We ran PBEsol on HfTiS2Se2 (C2) and found that its bulk modulus B is 13 GPa.